Calculations on Ti<sub>6</sub>Al<sub>2</sub>O (P-3m1, no. 164) with vdW-DF3-opt1 yield a theoretical band-gap energy of 0.00 eV.
With DFT-HSE06, we obtain for La5Pb4 (C2/m) a theoretical band-gap energy of 0.00 eV.
With DFT-r2SCAN, we obtain for MnFe<sub>3</sub> (P4/mmm, no. 123) a theoretical band-gap energy of 0.00 eV.
Calculations on Cd<sub>2</sub>PbS<sub>3</sub> (P-3m1, no. 164) with B3PW91 yield a theoretical band-gap energy of 1.69 eV.